DFT results

(101)-oriented alpha-cristobalite SiO₂ with 4.9 Q3 Si-OH surface sites per nm², band of the O-H stretch of OH bonded to Si (2 modes per cell) at the reacting site before the step O-SiMe3* + AlCl3 → O-AlCl2* + SiMe3Cl (earlier: SiMe3(NMe2) binds at O-H and loses NMe2 as HNMe2), slab model with a cell area of 1.6 nm² / rev-vdW-DF2 (remark: not checked against measurements) / infrared intensity (per cell, field normal to the surface) 31 km/mol